When Al₂NP(112̄0) (P3m1) (d_slab = 5.2 Å) is calculated with PW91, the CBM depth below vacuum is 3.86 eV.

When 3C-SiC(110) (F4̄3m) (H-terminated 4.6 Å slab) is calculated with PET-MAD-S 1.6 (machine-learned potential), the surface formation energy with respect to the bulk and H₂ molecules is 0.083 J m⁻².

When CsRbNa2Be2F8 (P3) is calculated with DFT-PBEsol (remark: doubtful), the hole effective mass mh* harmonically averaged over directions is 7.753 m₀.

When InGa₄Al₃Sb₆As₂ (Pm) is calculated with DFT-PBE, the calculated energy gap between occupied and unoccupied states is 0.091 eV.

We ran DFT-r2SCAN on a (101) film of PdZn (about 9 Å thick, with Hg for the outermost Zn) and found that its calculated bandgap is 0.00 eV.

When Sn substituting for In (site 2 of 2) in In (P63/mmc) (25% Sn) is calculated with rSCAN, the average DOS within approximately ±0.4 eV of the Fermi level is 0.453 states/eV per atom.

When fct CoPt(110) (d_slab = 3.8 Å) is calculated with MEAM (force field), the E_surf is 2.33 J m⁻².

When Sn₂Si₃C₂Ge₃ (Cm) is calculated with DFT-PBEsol, the average DOS within approximately ±0.4 eV of the Fermi level is 0.188 states/eV per atom.